With HSE06 at r²SCAN's lattice, we obtain for a defect pair of B substituting for Ga and O substituting for N in wurtzite GaN (charge +1, Cs symmetry, local vibrational mode: the 3rd highest of 10, mostly of atoms other than the defect's B and O) a harmonic wavenumber ν̃ of 810 cm^-1. Calculations on vanadium (V, which isn't a vacancy) on Sn's site in rutile SnO2 (P42/mnm) (charge 0, spin 1/2, about D2h symmetry, nucleus: O with 3 Sn at 2.05 to 2.07 Å, 3.8 Å from the atom with the most spin, mean of 4 alike) with hybrid DFT (HSE06) yield a ¹⁷O Fermi contact term of -2.81 MHz, an axial component of the ¹⁷O hyperfine tensor, (A∥ − A_iso)/2 of -0.51 MHz, a ¹⁷O NQCC of 6.59 MHz, a η_EFG of 0.10, a Voronoi spin population of the atom of 0.003 electrons and a p-projected spin magnetization within the atom's PAW sphere of 0.002 electrons. With rev-vdW-DF2, we obtain for the reaction Ir(CH2CHCH2)(CO)2* → Ir(CH2CHCH2)(CO)* + CO* on Ir(100) (remark: this method puts whole depositions too far uphill) a reaction energy with each species adsorbed separately of -0.50 eV. Calculations on nitrogen adatom on germanium (111) whose top-layer atoms each carry one chlorine atom (adsorbate loading of 0.80 per nm²) with ωB97M-V//r²SCAN+rVV10 (remark: not checked against measurements; a bond of the surface opens) yield an energy of adsorption, negative when adsorption is favorable of -2.56 eV and an energy of adsorption from half an isolated N2 molecule of 2.45 eV. With harmonic transition-state theory on RPBE//rev-vdW-DF2, we obtain for the reaction CHNH* → HCN* + H* on Al/Ru-terminated RuAl(110) a log10(k1/s⁻¹), forward step, T = 200 °C of 2.0, a log10(k1/s⁻¹), forward step, T = 300 °C of 4.0, a log10(k1/s⁻¹), forward step, T = 400 °C of 5.5 and a log10 kb (s⁻¹ per site, unit coverages) at 300 °C of 0.5. Calculations on the band of the O-H stretch of weakly hydrogen-bonded OH bonded to two Al (the lower in wavenumber of 2 such; one mode per cell) at the reacting site after the step O-SiMe3* + Al2Me6 → O-Al2Me5* + SiMe4 (earlier: SiMe3(NMe2) binds at O-H and loses NMe2 as HNMe2) on hydroxylated α-Al2O3(0001) surface with 15.3 bridging OH groups per nm² (in-plane cell area of 1.4 nm²) with DFT (PBEsol) (remark: not checked against measurements; the product may have lower forms) yield an IIR per cell (E ⊥ surface) of 110 km/mol. Calculations on randomly distributed Ti_Cu substitutional defects in cubic Cu (Fm-3m) (N_defects/N_sites = 5.8/100) with DFT (PBEsol) yield a Fermi-level DOS per atom of 0.43 states/(eV atom). Calculations on the reaction Hf-O + HBr → Hf-Br + H-O of one molecule with one Hf-O bond in amorphous Hf2Si2O5N2 network (at the bond with the lowest-energy activated complex found) with r²SCAN+rVV10 (remark: barely checked against measurements; a learned potential made the glass; probably about 0.2 eV too low, to judge by coupled cluster on molecules; the search is unsure in glasses with a metal; the molecule may have easier ways to react; the attacked bond doesn't fully break) yield a reaction barrier measured from the molecule's most stable state beside the bond of 0.14 eV. With r²SCAN molecular dynamics, we obtain for the recoil ejection of HfCl2 from the surface of amorphous HfO2 with 6.7 OH per nm², then modified (added HCl: 5.0 per nm²) (kick along the outward normal to the group HfCl2 as a whole, which has 4 Hf-O and 1 Hf-Cl bonds to the surface and whose Hf lies 1.85 Å below the highest atom, 1.19 nm² cell at 0 K, one trajectory after a recoil of 7.127 eV, the departing fragment being the kicked atoms with any ligands that hung on them, less any that have broken away) (remark: may be off, as the trajectory didn't conserve energy well; a learned potential made the glass) a normal kinetic energy of the departing fragment at 23.8 fs of 5.20 eV, a normal kinetic energy of the departing fragment at 52.3 fs of 2.70 eV, a normal kinetic energy of the departing fragment at 94.3 fs of 1.15 eV, a normal kinetic energy of the departing fragment at 158.8 fs of 0.62 eV, a normal kinetic energy of the departing fragment at 229.3 fs of 0.59 eV and a normal kinetic energy of the departing fragment at 307.3 fs of 0.55 eV. Calculations on an O atom (neighbours Ga at 1.79 Å (which has 4 O), Ga at 1.86 Å (4 O), Ga at 2.02 Å (5 O)) in amorphous In-Ga-Zn oxide (In:Ga:Zn = 1:3:2) (defect-free, quenched sample 6, 1 eV broadening, energy scale calibrated to ZnO's measured peak) with r²SCAN with a full core hole (remark: such values missed their lab check; a learned potential made the glass) yield a photon energy at which the O K-edge absorption cross section first reaches 0.25 Mb of 532.92 eV, a centroid energy of the O K-edge absorption spectrum between 528 and 548 eV of 538.83 eV, an O K-edge XANES peak energy (peak 1 of 2) of 535.0 eV and an energy of the 2nd of 2 maxima in the oxygen K-edge X-ray absorption spectrum of 540.8 eV. Calculations on Ti interstitial in a-Ga2O3 (net charge +4, mean of the cells) with RPA on r²SCAN's orbitals (remark: not checked against measurements; a learned potential made the glass; a lower path may be missing; from 1 of 2 cells) yield a correction to the r2SCAN barrier for migrating 10 Å from the lowest-energy site of 0.18 eV. Calculations on a surface Zr atom (bonded to 6 O, and to O of the adsorbate; 1.3 Å below the adsorbate-free surface's top heavy atom) beside the adsorbed product of the step O-Hf(NEtMe)3* + H2O → O-Hf(NEtMe)2(OH)* + HNEtMe (earlier: Hf(NEtMe)4 binds at O-H and loses NEtMe as HNEtMe) on hydroxylated monoclinic ZrO2(-111), with 4.5 bridging OH per nm² (coverage 0.75 per nm²) with HSE06 ΔSCF on r²SCAN+rVV10 geometries (remark: its lab check passed, but had no case like this; the product may have lower forms; less sure, as electrons probably drifted into a level that the hole pulls down; less sure for a transition metal in a compound) yield a Zr 3d5/2 CLS relative to the substrate component of 0.34 eV. Calculations on diffusion of silver along the Σ3 (112)[1-10] symmetrical tilt grain boundary in face-centered cubic rhodium with DFT (r2SCAN) (remark: this method missed its lab check) yield an Arrhenius activation energy for diffusion along [1-10], including any point-defect formation term of 2.43 eV, an Arrhenius activation energy for diffusion along [11-1], including any point-defect formation term of 2.64 eV, an activation energy in the easiest direction minus the bulk value of -1.02 eV and a segregation-corrected activation energy difference, Qgb + E_seg − Q_bulk (easiest direction) of -1.39 eV. With G0W0@ωB97X-D3(BJ)//ωB97X-D3(BJ), we obtain for gaseous IrOCl (name: chlorooxoiridium) (remark: not checked against measurements) a vertical ionization energy from occupied level 7 (counted from the HOMO, degenerate levels as one) of 26.0 eV and a vertical ionization energy from occupied level 8 (counted from the HOMO, degenerate levels as one) of 30.6 eV. Calculations on K on Rh's site in RhAl (Pm-3m) (rich limits set by the pure elements or spontaneous vacancies, ignoring other compounds) with PBEsol on r²SCAN geometries (remark: not checked against measurements; may not be converged with the cell's size) yield a defect formation energy of dissolved K, Rh-rich chemical potentials, bulk K reference of 6.81 eV and a defect formation energy of dissolved K, Al-rich chemical potentials, bulk K reference of 4.88 eV. Calculations on the surface reaction SiH2Br2_ads → SiHBr2_ads + H_ads on tetragonal MoSi2(110) terminated by both Mo and Si atoms with RPBE//rev-vdW-DF2 (remark: not checked against measurements) yield a reaction energy with each species adsorbed separately of -0.03 eV. With DFT (PBEsol), we obtain for Mn substituting for Ti at the coincidence interface of C54 TiSi2(001) with Ti-terminated TiN(111) (a single solute atom per 1.38 nm², 7:19 in-plane cell ratio, misoriented by 4.2°, TiN strained -3.1%/-3.6%, shortest axis taken as a and longest as c) (remark: the same calculation in r2SCAN missed its lab check; an idealized interface, with no sites tried inside the TiN; the host has moments that may be an artifact; the interface was relaxed in a higher electronic state; the conductor would break within itself first) a Rice-Wang change in cleavage work per impurity atom (negative when embrittling), impurity left on the TiSi2 side of the cleaved interface of 0.03 eV. Calculations on the recoil ejection of H from the surface of Si(110), with one H on each top Si atom, then modified (added HCl: 4.8 per nm²) (kick along the outward normal to the H atom, which has 1 H-Si bond to the surface and lies 0.81 Å below the highest atom, 1.25 nm² cell at 0 K) with r²SCAN molecular dynamics (remark: this method missed its lab check on differences between elements' cohesive energies) yield a minimum recoil energy for ejection of 4.19 eV and a ratio of the threshold recoil energy Tth to the fixed-atom removal energy E_rem of 1.10. With transition-state theory on rev-vdW-DF2//r²SCAN+rVV10, we obtain for the reaction O-SiHCl2* + H2O → O-SiHCl(OH)* + HCl (co-reactant's ligand exchange; following O-H* + SiHCl3 → O-SiHCl2* + HCl; the grafted Si is bonded to one O of the surface) on alpha-cristobalite SiO2 (101) surface, single silanol coverage 4.9 /nm² (A = 1.63 nm² per surface cell) (remark: r2SCAN+rVV10 missed its lab check on barriers) a log10 of the rate in s⁻¹ per unoccupied site for gas-phase reactant at 1 Torr crossing the barrier at 100 °C of 2.1, a log10 of the rate in s⁻¹ per unoccupied site for gas-phase reactant at 1 Torr crossing the barrier at 200 °C of 2.0, a log10 of the rate in s⁻¹ per unoccupied site for gas-phase reactant at 1 Torr crossing the barrier at 300 °C of 2.0, a log10 of the rate in s⁻¹ per unoccupied site for gas-phase reactant at 1 Torr crossing the barrier at 400 °C of 2.0, a log₁₀ of the first-order rate constant for reaction from the adsorbed state, in s⁻¹, at 100 °C of 5.5 and a log₁₀ of the first-order rate constant for reaction from the adsorbed state, in s⁻¹, at 200 °C of 6.9. Calculations on W on Zn's site near the interface of amorphous HfO2 on amorphous InGaZn4O7 (0.3 Å into the amorphous HfO2 from interface 1) with hybrid DFT (HSE06) (remark: one site in one model; shallow levels aren't counted; includes a wider rearrangement of the stack) yield an only stable charge state within the gap of amorphous InGaZn4O7 of 4 e. Calculations on gaseous CoCp(CO)(NCMe)⁺ (doublet, cation of: (acetonitrile)(carbonyl)(cyclopentadienyl)cobalt) with r²SCAN-D4//ωB97X-D3(BJ) yield a quartet-state electronic energy with respect to the doublet state of 1.02 eV. Calculations on the reaction TaBr5* + H* → TaBr4* + HBr* on Al-terminated Al3Ta(110) precovered with 17.2 H per nm² (1.4 nm² cell) with harmonic transition-state theory on optB88-vdW//rev-vdW-DF2 (remark: the same calculation in rev-vdW-DF2 missed its lab check on clean surfaces' barriers; the surface itself rearranges; the layer rearranges into a higher form than its reference, and a lower one may exist; it may split as it lands; the barrier may be too high, as the path starts above the reactants' lowest state; close to its periodic image, so may depend on the cell's size; the search may have missed a lower arrangement of the layer; may include a further rebuilding of the surface; the path's real top is probably higher; only an estimate, as no saddle converged; may be too fast, as any rise to the separated fragments isn't counted) yield a log10 of the forward rate coefficient in s⁻¹ per surface site at 200 °C, for unit coverages of the reactants of -25.5, a log10 of the forward rate coefficient in s⁻¹ per surface site at 300 °C, for unit coverages of the reactants of -18.7 and a log10 of the forward rate coefficient in s⁻¹ per surface site at 400 °C, for unit coverages of the reactants of -13.9. With LAK on r²SCAN geometries, we obtain for an In atom (bonded to 5 O and 1 H; to 6 O without the defect; 1.93 Å from the defect) at interstitial H (charge -1; as H on metal; nearest metals Ga at 1.7 Å, In at 1.9 Å, Ga at 3.0 Å, Ga at 3.3 Å and In at 3.3 Å) in amorphous indium-gallium oxide (1:2 In:Ga) (remark: such values missed their lab check, which had only other elements; a learned potential made the glass; usually not the lowest form at this charge) a C_Q (e²qQ/h) of ¹¹⁵In of -226 MHz. Calculations on the aqueous cleavage of the Ge-O bond of GeH3-OH by OH⁻ (3 further explicit waters, etchant at 1 mol/L, associative path) with ωB97M-V/SMD//B3LYP-D4 (remark: this method missed its lab check) yield a gas-phase electronic contribution to ΔG‡ at 25 °C of -50.1 kJ/mol, a solvation contribution to the Gibbs free energy of activation (implicit solvent, 25 °C) of 38.5 kJ/mol, a zero-point energy contribution to the Gibbs free energy of activation at 25 °C of 3.4 kJ/mol, a thermal enthalpy component of the free energy barrier at 25 °C of -2.2 kJ/mol and an activation entropy term −TΔS‡ at 25 °C of 49.6 kJ/mol. Calculations on Zr-doped GaN (P63mc, 1.39% of Ga sites substituted, 6.1×10²⁰ cm⁻³) (periodic dopants in charge state q = 0, undoped lattice parameters from r2SCAN) with DFT (r2SCAN) (remark: not checked against measurements) yield a shift of the Fermi level relative to the conduction band edge due to spin-orbit coupling (rigid-band undoped host, same electron count) of 0.000 eV. With PW6B95-D3(BJ)//ωB97X-D3(BJ), we obtain for the product-side complex in the gas-phase protolytic ligand exchange RuF5 + H2O2 → Ru(OOH)F4 + HF (quartet PES) (remark: not checked against measurements) a relative enthalpy at 298 K (vs. separated reactants) of -124.1 kJ/mol. With DFT (r2SCAN), we obtain for a Zn atom (bonded to 3 O and 1 H; to 4 O without the defect; 1.90 Å from the defect) at an O vacancy holding one H (charge +1; as H on metal; the missing O was bonded to 1 Ga and 2 Zn; nearest metals Ga at 1.7 Å, Zn at 2.0 Å, Zn at 2.1 Å, Ga at 3.0 Å and Zn at 3.4 Å) in amorphous Ga-Zn oxide (Ga:Zn = 1:2) (remark: not checked against measurements; a learned potential made the glass; without the cell's charged background, about 0.2 eV higher per unit of positive charge; with the core hole its sign may differ) a Zn 1s binding energy shift in the initial-state approximation, relative to the Zn mean in the pristine film of 0.69 eV and a change in the atom's initial-state Zn 1s binding energy on introducing the defect of 1.02 eV. Calculations on a Zn atom (bonded to 4 O; 3.82 Å from the defect) at an O vacancy (charge +2; the missing O was bonded to 2 In and 1 Zn; nearest metals In at 2.1 Å, Zn at 2.2 Å, In at 2.3 Å, Zn at 2.6 Å and Zn at 3.2 Å) in amorphous indium-zinc oxide (1:2 In:Zn) with DFT (r2SCAN) (remark: such values missed their lab check; a learned potential made the glass) yield a ⁶⁷Zn C_Q of 15.5 MHz and a quadrupolar asymmetry of 0.81. Calculations on a Ge dangling bond backed by two Si and one Ge near the interface of SiO2 on relaxed Si0.5Ge0.5(001) (0.9 Å into the Si0.5Ge0.5 from interface 1, total charge 0, reaction: Ge-H → bare Ge + H in a nearby bond) with HSE06 + transition-state theory with a kT/h prefactor (remark: one path at one site in one model; the products have a lower arrangement; this method missed its lab check) yield a log10 of the ZPE-corrected reverse rate constant in s⁻¹ at 125 °C of 9.3 and a log10 of the ZPE-corrected reverse rate constant in s⁻¹ at 400 °C of 11.0. With r²SCAN+rVV10, we obtain for a shorted capacitor of polar (Pca21) Hf0.5Zr0.5O2 (111) between Ru(0001) electrodes (6 cation planes thick, ordered alloy, hcp Ru strained to fit the film, abrupt single-domain model, polarization counted from cubic fluorite, with Al in place of the metal of the electrode's first plane at its top interface, polarized away from the top interface, at the interface that the polarization points away from) (remark: not checked against measurements) a number of contacts per unit area between film Zr and electrode Al atoms of 13.3 per nm², a closest Zr(film)···Al(electrode) contact of 3.06 angstrom and a mean interfacial bond length between film Zr and electrode Al of 3.28 angstrom. With PBEsol ΔSCF on r²SCAN+rVV10 geometries, we obtain for a Cl atom (bonded to Mo; Cl-Mo 2.54 Å) of intact adsorbed MoO2Cl2 on (10-10)-oriented AlN whose outermost Al atoms each carry one NH2 and whose outermost N atoms each carry one H (coverage = 1.08/nm2) (remark: not checked against measurements) an EB(Cl 2p3/2) − EB(Cl 2p3/2, Cl bonded to Mo in MoO2Cl2 gas) of -4.49 eV. With PBEsol ΔSCF on r²SCAN+rVV10 geometries, we obtain for a C atom (bonded to H, 2 C and Hf; one of 5 alike) of intact adsorbed HfCp(NMe2)3 on clean h-La2O3(0001) surface (coverage = 0.83/nm2) (remark: its lab check passed, but had no case like this; a little less sure, as it converged slowly) a C 1s core ionization energy (relative to the vacuum level of the surface with no adsorbate, calibrated using one experimental peak) of 288.98 eV.